Compound & System & Theory & Conduction band minimum below the vacuum level [eV] \\
\hline
HfSe$_{4}$Zr & free-standing 2D crystal & GGA-PBE & 5.1 \\